First-principles data

With rev-vdW-DF2, we obtain for the conversion of adsorbed RhF<sub>6</sub> and adsorbed hydrogen into adsorbed RhF<sub>5</sub> and adsorbed HF on Al/Rh-terminated RhAl(110) (remark: this method puts whole depositions too far uphill) a reaction energy for separately adsorbed reactants and products of -2.22 eV.
Calculations on CH<sub>2</sub>CH* → C<sub>2</sub>H<sub>2</sub>* + H* on Co(0001) with RPBE//rev-vdW-DF2 (remark: not checked against measurements) yield a reaction energy for separately adsorbed reactants and products of -0.64 eV.
Calculations on cleavage of NH<sub>2</sub>* into NH* and H* on Ru(0001) with 9.8 NH per nm² preadsorbed (1.02 nm² cell) with r²SCAN+rVV10//rev-vdW-DF2 (remark: not checked against measurements; the layer rearranges into a higher form than its reference, and a lower one may exist) yield a reaction energy for separately adsorbed reactants and products of -0.01 eV.
Calculations on the reaction O-[C2H6ClSi]* + MoCl5 → O-MoCl4* + [C2H6ClSi]Cl at a full inhibitor layer of dichlorodimethylsilane (bound by SiMe2Cl2 + H* → SiC2H6Cl* + HCl; 2.8 per nm²) on a-SiO<sub>2</sub> with a surface OH coverage of 4.1 per nm² (1.45 nm² cell) with HSE06-D3(BJ)//r²SCAN+rVV10 (remark: not checked against measurements; one patch of a glass that a learned potential made; the slab has a lower form) yield a reaction energy to the adsorbed products, relative to the separated reactants of -0.43 eV and a ΔE<sub>r</sub> for non-interacting reactants going to non-interacting products of 0.08 eV.
Calculations on the CCHCHCHCCH<sub>2</sub>CH<sub>2</sub>CHO* + O* → CCHCHCHCCH<sub>2</sub>CH<sub>2</sub>CO* + OH* step on the (111) surface of Rh with optB88-vdW//rev-vdW-DF2 (remark: not checked against measurements) yield a reaction energy for separately adsorbed reactants and products of -0.37 eV.
With rev-vdW-DF2//r²SCAN+rVV10, we obtain for the reaction MoOCl4 → MoOCl3* + Cl* at a full inhibitor layer of pyridine (bound by pyridine → C5H4N* + ½ H2; 4.5 per nm²) on bare TiN(100) (1.78 nm² cell) (remark: not checked against measurements; a product has no bond to the surface, and might desorb; its electronic state is in doubt) a reaction energy to the adsorbed products, relative to the separated reactants of -2.00 eV.
Calculations on SiCl + H → HCl + Si (all species adsorbed on Si-terminated PtSi(011), cell axes b < a < c) with RPBE//rev-vdW-DF2 (remark: not checked against measurements) yield a reaction energy for separately adsorbed reactants and products of 1.59 eV.
With RPBE//rev-vdW-DF2, we obtain for the reaction Mo(N(CH3)2)2(NH)* → Mo(N(CH3)2)(NH)* + N(CH3)2* on Mo/N-terminated β-Mo2N(001) (remark: this method puts whole depositions too far uphill) a reaction energy for separately adsorbed reactants and products of -0.14 eV.